First-principles data

| crystal | symmetry | system | method | result |
|---|---|---|---|---|
| orthorhombic Ta3N5 | - | +3% uniaxial strain along [001], other dimensions held | HSE06 | calculated lowest direct band-gap energy E_dir 2.423 eV |
| monoclinic MoSeTe | Cm | -1.5% biaxial strain in the (100) plane, other dimensions held | r²SCAN+rVV10 | energy difference ΔE with respect to the unstrained lattice 6.792 meV per atom; mean in-plane stress (negative in compression) -3.030 GPa |
| Ba2SnO4 | Fddd | - | DD-r²SCANH | calculated lowest direct band-gap energy E_dir 5.455 eV; median photon energy hν for optical transitions 11.76 eV |
| trigonal La2Y3LuO9 | P3m1 | +0.8% biaxial strain in the (10-10) plane | HSE06 | calculated VBM–CBM gap 5.57 eV |